Computed values

| formula | space group | method | remark | ΔEf [eV atom⁻¹] | experiment |
|---|---|---|---|---|---|
| Ni₃RuSi₈ | R3̄m, #166 | MACE-MPA-0 (machine-learned potential) | - | -0.35 | - |
| In₄P₃Cl₃ | P1̄, #2 | PBE+D3(BJ) | - | -0.42 | - |
| Hg₂PCl | P3m1, #156 | PBE | doubtful: it includes the strain energy of another functional's geometry | -0.17 | - |
| NiCoGe₂ | Pmn2₁, #31 | PET-OMat-S (machine-learned potential) | - | -0.26 | - |
| BiAuCs₂Br₆ | P4/mmm, #123 | PBE | - | -1.11 | - |
| AlTh | Cmcm, #63 | r2SCAN+rVV10 | - | -0.36 | - |
| Ca3Pt3CdPb | R-3m | r2SCAN | doubtful: it relaxed to a cell whose proportions differ from the given one's by over 8% | -0.34 | - |
| SnMgSe2 | R-3m | MS2 | doubtful: it includes the strain energy of another functional's geometry | -0.81 | - |
| BaSiSO₆ | F4̄3m, #216 | PBEsol | - | -1.39 | - |
| V3AgZn8 | P4/mmm | PBE | doubtful | 0.02 | - |
| HfNiPb5 | P4/mmm | BLYP | doubtful: it includes the strain energy of another functional's geometry | 0.35 | - |
| NiCoRu | I4mm, #107 | PBEsol | doubtful: it includes the strain energy of another functional's geometry | 0.15 | - |
| W2Se3Te | P3m1 | rev-vdW-DF2 | - | -0.40 | - |
| Ge₇SnS₄Se₄ | Cmmm, #65 | PBE | doubtful: it includes the strain energy of another functional's geometry | -0.21 | - |
| Cd₄PbSe₅ | Imm2, #44 | LDA | - | -0.46 | - |
| B₂NSb | R3m, #160 | BLYP | doubtful: it includes the strain energy of another functional's geometry | 0.68 | - |
| Hf3NbO8 | I-42m | r2SCAN | - | -3.44 | - |
| CdCuNiTi | P4mm, #99 | PBE | - | -0.18 | - |
| NbSiC2 | R3m | PW91 | doubtful: it includes the strain energy of another functional's geometry | 0.08 | - |
| zirconium disilicide (ZrSi₂) | Fm3̄m, #225 | r2SCAN | - | 0.25 | ZrSi2 (Cmcm): formation enthalpy -0.54928 eV/atom |
| corundum-type gallium sesquioxide | - | LDA | - | -2.19 | Ga2O3 (β, monoclinic, C2/m): formation enthalpy -1089.1 kJ/mol |
| SnGe₅N₈ | R3̄m, #166 | LDA | doubtful: it includes the strain energy of another functional's geometry | -0.21 | - |
| SnAg | R3̄m, #166 | PET-OMat-S (machine-learned potential) | - | 0.04 | - |
| AlPbGeH | P3m1, #156 | PBE | - | 0.16 | - |
| PbCo₃C | Pm3̄m, #221 | PBE | - | 0.24 | - |
| In4AlP2Sb3 | Imm2 | SCAN | doubtful: it includes the strain energy of another functional's geometry | -0.22 | - |
| TiBiO₃ | R3m, #160 | PBEsol | - | -2.11 | - |
| Mo₃SnSe₂Te₆ | Cm, #8 | r2SCAN+rVV10 | doubtful: it includes the strain energy of another functional's geometry | -0.19 | - |
| AlPtW₆ | Pm3̄, #200 | PET-OMAD-S (machine-learned potential) | - | -0.07 | - |
| AlGa₃As₂Sb₂ | Pmm2, #25 | PBE+D3(BJ) | doubtful: it includes the strain energy of another functional's geometry | -0.18 | - |
| Al₃Cu₂Rh | Fmm2, #42 | SevenNet-l3i5 (machine-learned potential) | - | -0.37 | - |
| ScInCS | P3m1 | r2SCAN+rVV10 | - | -0.53 | - |